Computed values

With optB88-vdW//rev-vdW-DF2, we obtain for the surface reaction Cp(ads) → CHCHCHCHCH(ads) on Co(0001) (remark: the same calculation in rev-vdW-DF2 missed its lab check) a reaction barrier measured from the adsorbed reactant of 0.86 eV.

With rev-vdW-DF2, we obtain for the splitting of surface-bound NH₃ into surface-bound NH₂ and one H adatom on Ru(0001) with C6H5C2H5 preadsorbed at an areal density of 1.3 nm⁻² (1.59 nm² cell, PhEt: ethylbenzene) (remark: this method missed its lab check on clean surfaces' barriers) a reaction barrier measured from the adsorbed reactant of 1.34 eV, a reverse activation energy relative to the separately adsorbed products of 1.51 eV and an energy of the activated complex relative to the reactant in the gas phase of 0.35 eV.

Calculations on the reaction Rh(Cp)* → Rh* + (Cp)* on Rh(111) precovered with 7.9 CO per nm² (1.01 nm² cell) with r2SCAN+rVV10//rev-vdW-DF2 (remark: the same calculation in rev-vdW-DF2 missed its lab check on clean surfaces' barriers; a lower path may have been missed; DFT didn't follow the whole path; the slab's lower magnetic state isn't used) yield a reaction barrier measured from the adsorbed reactant of 1.37 eV and a reverse activation energy relative to the separately adsorbed products of 1.06 eV.

Calculations on the elementary step SiCl₂F₂* → SiClF₂* + Cl* on the Si-terminated (011) surface of IrSi (axes b < a < c) with optB88-vdW//rev-vdW-DF2 (remark: the same calculation in rev-vdW-DF2 missed its lab check) yield a reaction barrier measured from the adsorbed reactant of 0.78 eV and an energy of the activated complex relative to the reactant in the gas phase of 0.30 eV.

With rev-vdW-DF2, we obtain for the elementary step SiClI₃* → SiI₃* + Cl* on the Si-terminated (011) surface of PtSi (axes b < a < c) (remark: this method missed its lab check; a pose with a barely broken bond is lower; the path may rise further; it probably has a faster way to split; only an estimate, as no saddle converged) a reaction barrier measured from the adsorbed reactant of 0.02 eV.

With r2SCAN+rVV10//rev-vdW-DF2, we obtain for the surface reaction Ti(NH₂)F₄_ads → TiF₄_ads + NH₂_ads at the N/Ti-terminated (100) surface of TiN (remark: the same calculation in rev-vdW-DF2 missed its lab check) a reaction barrier measured from the adsorbed reactant of 1.36 eV.

With r2SCAN+rVV10//rev-vdW-DF2, we obtain for Mo(OH)Cl* → MoCl* + OH* on the Mo/N-terminated β-Mo₂N(001) surface (remark: the same calculation in rev-vdW-DF2 missed its lab check) a reaction barrier measured from the adsorbed reactant of 1.14 eV.

With RPBE//rev-vdW-DF2, we obtain for the reaction cyclo[C(CH2CH3)CH2CH2CHCH]* → EtCpH* + H* on Al-terminated RuAl(100) (EtCpH: 1-ethylcyclopentadiene) a reaction barrier measured from the adsorbed reactant of 1.45 eV.

Calculations on the reaction Ti(CH3C(CH3)O)* → Ti* + CH3C(CH3)O* on Al-terminated γ-TiAl(110) with rev-vdW-DF2 (remark: this method missed its lab check) yield a reaction barrier measured from the adsorbed reactant of 1.69 eV.

With rev-vdW-DF2, we obtain for cyclo[CH(SiCl₃)CHCHCHCH](ads) → cyclo[CH(SiCl₂)CHCHCHCH](ads) + Cl(ads) over Si-terminated CoSi₂ (111) (remark: this method missed its lab check) a reaction barrier measured from the adsorbed reactant of 1.21 eV and an energy of the activated complex relative to the reactant in the gas phase of 0.44 eV.

Calculations on the surface reaction Ta(NH₂)(HF)F₃* → Ta(NH₂)F₃* + HF* on the N termination of ε-phase TaN(101̄1) with RPBE//rev-vdW-DF2 (remark: freeing the products takes more than this barrier; a reactant or product has no intact minimum; the top lies below the separated reactants or products) yield a reaction barrier measured from the adsorbed reactant of -0.02 eV.

With RPBE//rev-vdW-DF2, we obtain for Ir(acac)2 → Ir(acac) + acac (all species adsorbed on Ir(211)) (acac: acetylacetonate) (remark: the saddle is mainly another motion than the bond's breaking) a reaction barrier measured from the adsorbed reactant of 0.57 eV.

Calculations on the surface reaction CCHCHC(a) → CHCHC(a) + C(a) over Al-terminated CuAl₂(001) (θ phase) with rev-vdW-DF2 (remark: this method missed its lab check) yield a reaction barrier measured from the adsorbed reactant of 1.20 eV.

Calculations on the reaction HCl* → Cl* + H* on Ni/Si-terminated NiSi(010) (axes b < a < c) with optB88-vdW//rev-vdW-DF2 (remark: the same calculation in rev-vdW-DF2 missed its lab check) yield a reaction barrier measured from the adsorbed reactant of 0.09 eV and an energy of the activated complex relative to the reactant in the gas phase of -0.16 eV.

With rev-vdW-DF2, we obtain for the reaction Al(C2H5)2* → Al(C2H5)* + C2H5* on Al/Sc-terminated Al3Sc(111) (remark: this method missed its lab check) a reaction barrier measured from the adsorbed reactant of 0.78 eV.

With r2SCAN+rVV10//rev-vdW-DF2, we obtain for the reaction PH3* → PH2* + H* on Al/Ni-terminated NiAl(110) (remark: the same calculation in rev-vdW-DF2 missed its lab check) a reaction barrier measured from the adsorbed reactant of 0.16 eV and an energy of the activated complex relative to the reactant in the gas phase of -0.97 eV.

Calculations on the reaction CH3C* → CH3* + C* on Si-terminated hexagonal MoSi2(10-11) with r2SCAN+rVV10//rev-vdW-DF2 (remark: the same calculation in rev-vdW-DF2 missed its lab check) yield a reaction barrier measured from the adsorbed reactant of 2.00 eV.

With RPBE//rev-vdW-DF2, we obtain for the reaction W(CH3)* → W* + CH3* on W(110) a reaction barrier measured from the adsorbed reactant of 0.62 eV.

Calculations on AlH₃I* → AlH₂I* + H* on the Al-terminated Al₃Ti(110) surface with RPBE//rev-vdW-DF2 yield a reaction barrier measured from the adsorbed reactant of 0.14 eV.

With optB88-vdW//rev-vdW-DF2, we obtain for the reaction Ru(Cp)* → Ru(cyclo[CCHCHCHCH])* + H* on Ru/Si-terminated CsCl-type RuSi(110) (remark: the same calculation in rev-vdW-DF2 missed its lab check) a reaction barrier measured from the adsorbed reactant of 1.60 eV.

Calculations on the reaction Ta(N(CH3)2)2* → Ta(N(CH3)2)* + N(CH3)2* on Si-terminated TaSi2(10-12) with RPBE//rev-vdW-DF2 yield a reaction barrier measured from the adsorbed reactant of 0.54 eV.

With optB88-vdW//rev-vdW-DF2, we obtain for the reaction MoF3* → MoF2* + F* on Mo(111) (remark: the same calculation in rev-vdW-DF2 missed its lab check) a reaction barrier measured from the adsorbed reactant of 0.17 eV.

Calculations on SiCl₂F₂* → SiCl₂F* + F* on the Si-terminated NiSi₂(111) surface with optB88-vdW//rev-vdW-DF2 (remark: the same calculation in rev-vdW-DF2 missed its lab check; DFT didn't follow the whole path) yield a reaction barrier measured from the adsorbed reactant of 0.90 eV and an energy of the activated complex relative to the reactant in the gas phase of 0.48 eV.

With RPBE//rev-vdW-DF2, we obtain for Al(N(CH₃)₂)2(Cp)* → Al(N(CH₃)₂)2* + (Cp)* on the Al/Co-terminated CoAl(110) surface (remark: the program warned about an electronic state) a reaction barrier measured from the adsorbed reactant of 0.13 eV.

Calculations on the surface reaction CH₃NH_ads → CH₃_ads + NH_ads at the Si/Ti-terminated (0001) surface of Ti₅Si₃ with RPBE//rev-vdW-DF2 (remark: its magnetic state may differ from rev-vdW-DF2's; the program warned about an electronic state) yield a reaction barrier measured from the adsorbed reactant of 0.85 eV.

With RPBE//rev-vdW-DF2, we obtain for dissociation of adsorbed CCCC into adsorbed CCC and adsorbed C on the Si-terminated (112) surface of tetragonal WSi₂ (remark: the surface itself rearranges; the barrier may be too low, as DFT didn't follow the whole path; the barrier may be far too high, as the path may not begin at the reactant's lowest pose) a reaction barrier measured from the adsorbed reactant of 1.50 eV.

With RPBE//rev-vdW-DF2, we obtain for the surface dissociation step CCCC(ad) → 2 C2(ad) on RhAl(110), Al/Rh termination a reaction barrier measured from the adsorbed reactant of 1.33 eV.

With r2SCAN+rVV10//rev-vdW-DF2, we obtain for the reaction C2H4* → CH2CH* + H* on Si-terminated Mo5Si3(110) (remark: the same calculation in rev-vdW-DF2 missed its lab check) a reaction barrier measured from the adsorbed reactant of 0.80 eV and an energy of the activated complex relative to the reactant in the gas phase of -0.81 eV.

Calculations on the dissociation of adsorbed COOH into adsorbed CO₂ and H on Cu(111) with RPBE//rev-vdW-DF2 yield a reaction barrier measured from the adsorbed reactant of 1.30 eV.

Calculations on the reaction CH3CHNHCH3* → CH3CNHCH3* + H* on Ni-terminated δ-Ni2Si(100) (axes b < a < c) with rev-vdW-DF2 (remark: this method missed its lab check) yield a reaction barrier measured from the adsorbed reactant of 0.80 eV.

With optB88-vdW//rev-vdW-DF2, we obtain for CH₃NCH* → CH₃NC* + H* on C49 TiSi₂(021) (Si-terminated, a < c < b setting) (remark: the same calculation in rev-vdW-DF2 missed its lab check) a reaction barrier measured from the adsorbed reactant of 0.77 eV.

With r2SCAN+rVV10//rev-vdW-DF2, we obtain for the reaction Pt(MeCp)(CH3)3* → Pt(MeCp)(CH2)(CH3)2* + H* on Pt(111) (remark: the same calculation in rev-vdW-DF2 missed its lab check) a reaction barrier measured from the adsorbed reactant of 0.99 eV and an energy of the activated complex relative to the reactant in the gas phase of -0.88 eV.